(3-2-12) Sr6CaZr(BO3)6 surface in R-3, No. 148, O-terminated, with O beneath, from the bulk band edges by HSE06 hybrid DFT => ionization energy 7.02 eV
LaAlO3 (lanthanum aluminum oxide) in Imma, No. 74, (110) surface plane, terminated by half a layer of LaO3, with Al beneath, from the bulk band edges by r2SCAN meta-GGA => ionization energy 6.16 eV